Calculated properties

[DFT (r2SCAN)] HfZrC (#31), substitutional Y impurity at the Hf site (Y_Hf), 1 out of 8: ΔE_sub = 1.10 eV
[DFT (PBE)] Mo₂Se₂TeS, substitutional Sn impurity at the Mo site (Sn_Mo) (next to 2 Mo, 2 S, 3 Se and 1 Te) in a sheet, 1 out of 12: ΔE_sub = 1.61 eV
[revPBE] Ge3Si (R3m), Ga substituting for Ge (next to 1 Ge and 3 Si), 1 in 21 (remark: doubtful: it includes the strain energy of another functional's geometry): ΔE_sub = 0.38 eV
[DFT (r2SCAN)] Cs₂SnBrI₅ (#107), substitutional Nb impurity at the Sn site (Nb_Sn), 1 out of 4: ΔE_sub = -1.00 eV
[DFT (r2SCAN)] In4P3As (R3m), Ga substituting for In (site 4 of 4), 1 in 16: ΔE_sub = -0.03 eV
[DFT (r2SCAN)] WGe₂ (#71), substitutional Ta impurity at the W site (Ta_W), doped at 1 in 9, biaxially strained by +0.8% in the (100) plane (remark: doubtful: it includes the strain energy of another functional's geometry): ΔE_sub = -0.90 eV
[PBE+D3(BJ)] WVS4 (P-6m2), Ta substituting for W, 1 in 4: ΔE_sub = -0.51 eV
[SevenNet-0+D3(BJ) (machine-learned potential)] GeSi₂N₄ (#6), substitutional C impurity at the N site (C_N) (site 3 of 8), 1 out of 16: ΔE_sub = 3.12 eV
[DFT (PBEsol)] Si₂CGe (#156), substitutional N impurity at the C site (N_C), 1 out of 9 (remark: doubtful: it includes the strain energy of another functional's geometry): ΔE_sub = -0.42 eV
[DFT (LDA)] Ni₂In₃ (#164), substitutional Pb impurity at the In site (Pb_In) (11-fold site), 1 out of 18 (remark: doubtful: it includes the strain energy of another functional's geometry): ΔE_sub = 0.78 eV
[DFT (r2SCAN)] Y2CH2 (P-3m1), Si substituting for C, 1 in 6: ΔE_sub = 1.07 eV
[PET-OMat-S (machine-learned potential)] BaMg₂Bi₂ (#164), substitutional La impurity at the Ba site (La_Ba), 1 out of 6: ΔE_sub = 0.40 eV
[SevenNet-l3i5 (machine-learned potential)] LaCuOSe (P4/nmm), Pb substituting for La, 1 in 8: ΔE_sub = 5.42 eV
[DFT (PBEsol)] CsCl-type IrAl, substitutional Ge impurity at the Al site (Ge_Al), 1 out of 16: ΔE_sub = 2.48 eV
[DFT (LDA)] ordered Sn₀.₂₅Si₀.₇₅ (#160), substitutional P impurity at the Si site (P_Si) (next to 4 Si), 1 out of 21 (remark: doubtful: it includes the strain energy of another functional's geometry): ΔE_sub = 0.49 eV
[DFT (LDA)] TiTaAl₆ (#65), substitutional Cd impurity at the Al site (Cd_Al) (site 3 of 3), +1.5% biaxial strain in the (001) plane ({110} in the parent tetragonal cell), 1/24 doping: ΔE_sub = 1.13 eV
[DFT (r2SCAN)] Pt₃NiGeSi₃ (#6), substitutional In impurity at the Si site (In_Si) (next to 2 Ge, 1 Ni and 5 Pt), 1 out of 12 (remark: doubtful: it includes the strain energy of another functional's geometry): ΔE_sub = 0.27 eV
[PW91] Sr3CrN3 (P63/m), Co substituting for Cr, 1 in 4 (remark: doubtful: it includes the strain energy of another functional's geometry): ΔE_sub = 2.26 eV
[DFT (r2SCAN)] jacutingaite (Pt₂HgSe₃), substitutional In impurity at the Pt site (In_Pt) (4-fold site), 1 out of 12: ΔE_sub = 0.37 eV
[DFT (LDA)] Ge2Si (Pmn21), Ga substituting for Ge (next to 3 Ge and 1 Si), 1 in 16 (remark: doubtful): ΔE_sub = 0.28 eV
[DFT (PBEsol)] ordered Hf₀.₅Ti₀.₅O₂ (#119), substitutional In impurity at the Hf site (In_Hf), 1 out of 5 (remark: doubtful): ΔE_sub = 8.26 eV
[MACE-MPA-0 (machine-learned potential)] GeSi5 (P-3m1), As substituting for Ge, 1 in 8: ΔE_sub = 0.08 eV
[DFT (r2SCAN)] TiMoAl₆ (#12), substitutional Pb impurity at the Mo site (Pb_Mo), 1 out of 6: ΔE_sub = 4.82 eV
[RPBE] ordered Ge₀.₂₅Si₀.₇₅ (#156), substitutional P impurity at the Si site (P_Si) (next to 1 Ge and 3 Si), 1 out of 27 (remark: doubtful): ΔE_sub = 0.38 eV